CH$_{3}$ on Ru(0001) precovered with C6H10 (2,3-dimethylbutadiene) at 1.3 per nm², 1.59 nm² cell, dmbd: 2,3-dimethylbutadiene by rev-vdW-DF2 (remark: this method missed its lab check on clean surfaces; the clean surface's cell may differ in width) → change in E$_{ads}$ with respect to the pristine surface (positive = less strongly bound) 0.14 eV
HCO adsorbed on an Ir(111) slab already carrying 2.5 Me-amd per nm², 1.61 nm² cell, Me-amd: N,N'-dimethylacetamidinate by RPBE//rev-vdW-DF2 (remark: the same calculation in rev-vdW-DF2 missed its lab check on clean surfaces; the clean surface's cell may differ in width) → change in E$_{ads}$ with respect to the pristine surface (positive = less strongly bound) 0.04 eV
SiH$_{3}$N(CH$_{3}$)$_{2}$* on Co/Si-terminated CoSi(100) precovered with 8.5 Cl*/nm², simulation cell of 1.17 nm² in the surface plane by r2SCAN+rVV10//rev-vdW-DF2 (remark: the same calculation in rev-vdW-DF2 missed its lab check on clean surfaces; the surface itself rearranges; an adsorbed state may be short-lived; it may split as it lands; the slab's lower magnetic state isn't used; it binds differently on the clean surface) → change in E$_{ads}$ with respect to the pristine surface (positive = less strongly bound) 1.93 eV
MoCp(CO)2(NO) adsorbed on Mo(321) precovered with 10.8 O per nm², simulation cell of 1.67 nm² in the surface plane by rev-vdW-DF2 (remark: this method missed its lab check on clean surfaces; it may split as it lands) → change in E$_{ads}$ with respect to the pristine surface (positive = less strongly bound) 3.19 eV